First-principles data

At the DD-r2SCANH level, Hf substituting for Ti in TiSiO4 [F-43m] (25% Hf) shows a theoretical width of the largest electronic gap close to EF of 8.631 eV and a theoretical HOMO-LUMO gap of 8.631 eV.

According to DFT-r2SCAN, rock-salt InSe [Fm-3m] has a lattice constant a of 5.863 Å.

According to DFT-PBEsol, the Cd₃S₂Te (1 0 0) surface [Imm2] (8.5-Å-thick slab) has an ionisation energy of 5.73 eV.

According to DFT-HSE06, a (112̄0) thin film of SrHgO₂ (slab thickness of about 12 Å) has an ionisation energy of 5.31 eV.

According to DFT-PBEsol, an Y atom occupying an In lattice site (Y_In) in D022 Pd₃In (with 20% yttrium) has a mean density of states in a window of roughly ±0.4 eV centred on EF of 0.510 states/eV per atom.

According to optB88-vdW, a Mo atom occupying a Nb lattice site (Mo_Nb) (site 3 of 5) in Nb₁₄VSn [P4/mmm] (on 1 of 28 sublattice sites) has a mean density of states in a window of roughly ±0.4 eV centred on EF of 1.130 states/eV per atom.

According to DFT-r2SCAN, a neutral Sn vacancy (V_Sn) (site 2 of 3) in AgIn₆Au₅Sn₃ [P1] (supercell size: 30 atoms, reference: pure elements) has an energy of formation of 0.42 eV.

At the DFT-r2SCAN level, the Pt₃S₄Te₂ (1 1 0) surface [C2/m] (11.3-Å-thick slab) (remark: doubtful: it includes the strain energy of another functional's geometry) shows a specific surface energy of 1.07 J/m^2.

According to SevenNet-0 (machine-learned potential), FeRh₂Al₃ [P4/mmm] has a VRH shear modulus G of 47.81 GPa, a Young's modulus E in the Hill approximation of 130.1 GPa, a stiffness matrix element C11 of 181.0 GPa, a stiffness matrix element C12 of 141.6 GPa, a stiffness matrix element C13 of 140.1 GPa and a stiffness matrix element C33 of 197.8 GPa.

According to DFT-HSE06, a 2D slab of TiMoSeTe₃ [C2/m] (number of layers: 2) has a work function of 5.50 eV.

According to DFT-r2SCAN, a vanadium atom occupying an Au lattice site in A15 Ta₃Au [Pm3̄n] (with 6.25% vanadium) has a mean density of states in a window of roughly ±0.4 eV centred on EF of 0.981 states/eV per atom.

At the DFT (LDA) level, a Zr atom occupying a Ca lattice site (Zr_Ca) in Ca₄AlSn₃ [C2/c] (on 1 of 16 sublattice sites) shows a mean density of states in a window of roughly ±0.4 eV centred on EF of 0.365 states/eV per atom.

According to DFT-r2SCAN, the (001) surface of CoPt [I41/amd] (9.4 Å film) (remark: doubtful: it includes the strain energy of another functional's geometry) has a specific surface energy of 2.10 J/m^2.

At the GW (G₀W₀@PBEsol) level, the BaCaTe₄ (1 0 0) surface [P4/nbm] (10.3-Å-thick slab) shows a theoretical minimum direct band gap of 2.420 eV.

According to DFT-r2SCAN, neutral Ge on the Si site (Ge_Si) (next to 3 Ge and 1 Si) in SnGe₈Si₃ [Cm] (supercell size: 24 atoms, reference: pure elements) has an energy of formation of -0.02 eV.

According to DFT-r2SCAN, Zr₂NiZn₃ [P6₃/mmc] has a mean atomic volume of 15.6 Å^3/atom.

According to LDA+U, Mn₂NiPtS₄O₁₆ [C2/m] (remark: doubtful: it includes the strain energy of another functional's geometry) has an E_mix (ref. MnNiS₂O₈ and MnPtS₂O₈, both P3̄m1) of -2.652 meV per atom.

At the DFT-r2SCAN level, RhSn₄ [I4₁/acd] shows a mean atomic volume of 23.3 Å^3/atom.

According to optB86b-vdW, a Ni atom occupying a Rh lattice site (Ni_Rh) in Mg₅RhAg [P4/mmm] (on 1 of 4 sublattice sites) has a mean density of states in a window of roughly ±0.4 eV centred on EF of 0.426 states/eV per atom.

According to DFT-HSE06, a neutral Ag vacancy (V_Ag) (site 2 of 5) in SrLaAg₁₀ [Pmmm] (supercell size: 24 atoms, reference: pure elements) (remark: doubtful: it includes the strain energy of another functional's geometry) has an energy of formation of 0.72 eV.

According to DFT-HSE06, Cs₂K₂ZnSb₂ [R3̄m] has a formation energy of -0.49 eV per atom.

According to N12, a Pb atom occupying an Al lattice site (Pb_Al) (site 3 of 3) in Al₄CO₄ [Cmc2₁] (with 6.25% lead) has a total magnetization of the cell of 1 μB and a largest local spin magnetic moment μ_spin of 0.256 μB.

According to DFT-HSE06, the IrPtNi₃Al₅ (1 1 0) surface [P4mm] (4.1-Å-thick slab) has a mean density of states in a window of roughly ±0.2 eV centred on EF of 0.437 states/eV per atom.

At the DFT-r2SCAN level, Sc₂PdCu₂ [P4/mbm] shows a mean density of states in a window of roughly ±0.2 eV centred on EF of 0.761 states/eV per atom.